Calculated properties

Au3InBi (P3m1); r²SCAN; a 4.652 angstrom; c 6.185 angstrom; theoretical density 13.10 g/cm³; mean nearest-neighbor separation 2.806 angstrom; minimum distance from Au to its nearest neighbors 2.758 angstrom; d_max from Au to its first coordination shell 3.592 angstrom